formula	system	functional	remark	result
Si at the Σ5 (210)[001] symmetric tilt grain boundary in fcc Rh	one solute atom per 0.81 nm²	r2SCAN	only its sign was checked against measurements; the host has moments that may be an artifact	solute-induced change in the work of separation per solute atom in the Rice-Wang model, lowest-energy site on either fracture surface (negative = embrittling) -0.23 eV; ΔW_sep per unit area with the solute on its preferred fracture surface, at the most stable site -0.05 J/m2
fluorite-type PtSn2	r2SCAN structure	HSE06	-	⟨v_F⟩ 11.4 ×10⁵ m/s
self-trapped holes (a peroxide at charge +2) in amorphous Ga2O3	mean over sites at the top of the valence band, Fermi level at the conduction band minimum, against the perfect film	HISS	a learned potential made the glass; not checked against measurements, and a related check on crystals missed	defect formation energy, q = +2 5.78 eV
amorphous In-Ga-Zn oxide (In:Ga:Zn = 4:1:1)	In atom (bonded to 6 O at 2.06 to 2.47 Å), defect-free, quenched sample 4	HSE06 on r2SCAN geometries	such values missed their lab check, which had only other elements; a learned potential made the glass	¹¹⁵In nuclear quadrupole coupling constant (C_Q) 217 MHz